Computed values

crystal & space group & case & method & remark & result \\
\hline
Au$_2$SnTe$_4$Zn & I$\bar{4}$2m & on the lattice of Ag2ZnSnTe4 & PBEsol & - & DOS within ~0.2 eV of E$_F$ 0.203 states/eV per atom \\
InP$_2$Ti$_4$Zn & P$\bar{6}$m2 & - & optB88-vdW & - & DOS within ~0.2 eV of E$_F$ 0.771 states/eV per atom \\
AlTi$_2$ & P$\bar{6}$2m & - & PBEsol & - & DOS within ~0.2 eV of E$_F$ 0.711 states/eV per atom; Drude ħω_p (rms average over x, y and z) 2.471 eV; Drude ħω_p (ab-plane component) 2.585 eV; bare c-axis plasma frequency ω$_p$,c 2.224 eV; mean ρ$_0$ × λ over crystal directions 21.27 10⁻¹⁶ Ω m²; bulk resistivity × MFP, basal plane 21.69 10⁻¹⁶ Ω m² \\
NNbSiW & Pmm2 & - & LDA & - & DOS within ~0.2 eV of E$_F$ 0.397 states/eV per atom; Fermi-surface average of v$_F$ 4.601 10⁵ m/s \\
ordered Zr$_4$Al$_{0.5}$In$_{0.5}$ & P4/m & - & PBEsol & - & DOS within ~0.2 eV of E$_F$ 1.097 states/eV per atom \\
L12 Cu$_3$Pt & - & at 3 GPa & LDA (VWN) & - & DOS within ~0.2 eV of E$_F$ 0.489 states/eV per atom \\
Cu$_3$Te$_2$ & P$\bar{3}$m1 & - & HSE06 & - & DOS within ~0.2 eV of E$_F$ 0.293 states/eV per atom \\
PdTa$_3$ & Cmmm & - & TM & - & DOS within ~0.2 eV of E$_F$ 0.972 states/eV per atom; Fermi-surface average of v$_F$ 3.959 10⁵ m/s \\
Sr2Li3Al4Si & P-4m2 & - & PBEsol & - & DOS within ~0.2 eV of E$_F$ 0.426 states/eV per atom \\
Al$_4$IrNi$_2$Pt & Pmm2 & - & PBEsol & doubtful: the k-mesh, or the interpolation on it, may be too coarse & DOS within ~0.2 eV of E$_F$ 0.343 states/eV per atom \\
IrPd$_3$ & Pm$\bar{3}$m & - & r²SCAN & - & DOS within ~0.2 eV of E$_F$ 1.372 states/eV per atom; Fermi-surface average of v$_F$ 3.672 10⁵ m/s; Drude ħω_p (rms average over x, y and z) 7.853 eV; mean ρ$_0$ × λ over crystal directions 4.671 10⁻¹⁶ Ω m² \\
V2BC & Amm2 & - & rVV10 & - & DOS within ~0.2 eV of E$_F$ 0.538 states/eV per atom; Fermi-surface average of v$_F$ 3.731 10⁵ m/s \\